Simulation summary

1. Cd5Cu in P4/mmm, No. 123, with the lattice vectors of Au5Cu: r²SCAN mean distance to the closest neighbouring atom 2.768 angstrom, average distance from the Cd site to its 12 nearest neighbors 2.889 angstrom
2. WSeTe in C2/m, No. 12, -3% biaxial strain parallel to (100), zero out-of-plane strain: r2SCAN+D3(BJ) mean distance to the closest neighbouring atom 2.591 angstrom, d_min(Te–first shell) 2.783 angstrom, longest Te bond length in the first coordination shell 2.795 angstrom
3. KHBr2 in R-3m, on the lattice of KHCl2: r²SCAN mean distance to the closest neighbouring atom 2.025 angstrom, average first-shell bond length around the Br site 1.663 angstrom
4. Nb6IrAl in Pm-3, No. 200, with the lattice vectors of W6IrAl: r²SCAN mean distance to the closest neighbouring atom 2.542 angstrom, average distance from the Nb site to its 14 nearest neighbors 2.895 angstrom
5. BaSrTa2O6 in P4/mmm, No. 123, applied [001]–[110] shear of +2.4%: r²SCAN mean distance to the closest neighbouring atom 2.186 angstrom, d_min(Ba–first shell) 2.872 angstrom, longest Ba bond length in the first coordination shell 2.932 angstrom
6. TiIrGeSi in Cmmm, No. 65, with the lattice vectors of RuIrGeSi: r²SCAN mean distance to the closest neighbouring atom 2.522 angstrom, average distance from the Ti site to its 13 nearest neighbors 2.754 angstrom
7. Al2SSe2 in Cm, No. 8, with the lattice vectors of Ga2SSe2: r²SCAN mean distance to the closest neighbouring atom 2.327 angstrom, average distance from the Al site to its 4 nearest neighbors 2.355 angstrom
8. In2Al3As3Bi2 in R3m, on the lattice of In2Al3As3Sb2: r²SCAN mean distance to the closest neighbouring atom 2.565 angstrom, average distance from the Bi site to its 4 nearest neighbors 2.750 angstrom
9. CaScS2 in P4/mmm, on the lattice of CaYS2: r²SCAN mean distance to the closest neighbouring atom 2.792 angstrom, average distance from the Sc site to its 6 nearest neighbors 2.793 angstrom
10. Li2Sr2PSb in P-6m2, No. 187, with the lattice vectors of Li2Sr2PAs: HSE mean distance to the closest neighbouring atom 2.765 angstrom, average distance from the Sb site to its 3 nearest neighbors 2.552 angstrom
11. Ti2SnN in R-3m, No. 166, with the lattice vectors of Ti2GeN: r²SCAN mean distance to the closest neighbouring atom 2.236 angstrom, average distance from the Sn site to its 12 nearest neighbors 2.920 angstrom
12. CdMg3ZnS2Te3 in Cm, -2.4% biaxial strain in the (001) plane, other dimensions held: r²SCAN mean distance to the closest neighbouring atom 2.492 angstrom, d_min(Te–first shell) 2.612 angstrom, longest Te bond length in the first coordination shell 2.801 angstrom
13. Co2LiSn in Fm-3m, No. 225, with the lattice vectors of Co2FeSn: r²SCAN mean distance to the closest neighbouring atom 2.582 angstrom, average distance from the Li site to its 8 nearest neighbors 2.582 angstrom
14. YZrInGa in P4mm, on the lattice of ScZrInGa: r²SCAN mean distance to the closest neighbouring atom 2.962 angstrom, average distance from the Y site to its 12 nearest neighbors 3.101 angstrom
15. ordered In0.75Al0.25P in I-42m, No. 121, -2.4% biaxial strain parallel to (100), zero out-of-plane strain: r²SCAN mean distance to the closest neighbouring atom 2.406 angstrom, d_min(In–first shell) 2.508 angstrom, longest In bond length in the first coordination shell 2.524 angstrom
16. AgAlS2 in R-3m, -3.6% uniaxial strain along [1-100], other dimensions held: HSE mean distance to the closest neighbouring atom 2.355 angstrom, d_min(S–first shell) 2.353 angstrom, longest S bond length in the first coordination shell 2.393 angstrom
17. fcc Ag, +1.5% biaxial strain parallel to (110), zero out-of-plane strain: r²SCAN mean distance to the closest neighbouring atom 2.902 angstrom, d_min(Ag–first shell) 2.902 angstrom, longest Ag bond length in the first coordination shell 2.946 angstrom
18. BaSrBi2S5 in Cm, No. 8, applied [100]–[010] shear of +3.6%: r²SCAN mean distance to the closest neighbouring atom 2.812 angstrom, d_min(Sr–first shell) 2.990 angstrom, longest Sr bond length in the first coordination shell 3.334 angstrom
19. Mg3ZnSe3Te in Pm, on the lattice of Cd3ZnSe3Te: r²SCAN mean distance to the closest neighbouring atom 2.592 angstrom, average distance from the Mg site to its 4 nearest neighbors 2.674 angstrom
20. Al3P2Bi in P-4m2, No. 115, with the lattice vectors of Al3P2Sb: r²SCAN mean distance to the closest neighbouring atom 2.454 angstrom, average distance from the Bi site to its 4 nearest neighbors 2.641 angstrom
21. Cu2Ni in Cmcm, No. 63, with the lattice vectors of Cu2Al: r²SCAN mean distance to the closest neighbouring atom 2.519 angstrom, average distance from the Ni site to its 12 nearest neighbors 2.586 angstrom
22. beta-cristobalite SiO2 in I-42d, +1.2% shear strain between [110] and [001]: r²SCAN mean distance to the closest neighbouring atom 1.613 angstrom, d_min(O–first shell) 1.612 angstrom, longest O bond length in the first coordination shell 1.613 angstrom
23. LuTlS2 in R-3m, No. 166, with the lattice vectors of LaTlS2: r²SCAN mean distance to the closest neighbouring atom 2.965 angstrom, average distance from the Lu site to its 6 nearest neighbors 2.818 angstrom
24. ordered In0.25Al0.75N in Amm2, No. 38, +3% biaxial strain parallel to (001), zero out-of-plane strain: r²SCAN mean distance to the closest neighbouring atom 1.954 angstrom, d_min(N–first shell) 1.887 angstrom, longest N bond length in the first coordination shell 2.152 angstrom